Compound  Space group  Functional  Result  lab value
hexagonal Sn2Al3AuSc3  P-62m  r2SCAN  nearest neighbours (Au–Al) 2.65 Å; nearest neighbours (Al–Sn) 2.79 Å; nearest neighbours (Sc–Au) 2.82 Å  -
TeSe  P212121  HSE06  theoretical least direct gap 1.52 eV; theoretical band gap with spin-orbit coupling 1.20 eV; theoretical least direct gap with spin-orbit coupling 1.45 eV  Se0.5Te0.5 (alloy, P3121): optical gap = 0.75 eV (approximate, nominal composition, optical absorption)